crystal & symmetry & system & theory & ρλ product along [001] [10⁻¹⁶ Ω m²] \\
\hline
ordered Zr0.5Ti0.5B2 & P6/mmm & - & PBEsol & 30.27 \\
HfAlB4 & P6/mmm & 1/1 SL & r2SCAN & 12.91 \\
VNb2 & P-3m1 & - & PBEsol & 4.690 \\
SrMgZn2Ge2 & P-3m1 & - & r2SCAN & 182.4 \\
YZn5 & P6/mmm & - & r2SCAN & 12.76 \\
SrRh2B2N & I4/mmm & - & r2SCAN & 74.97 \\
PtAl4Ge & P4/mmm & - & PBEsol & 23.20 \\
HfGaAl2 & P4/mmm & - & LDA & 8.619 \\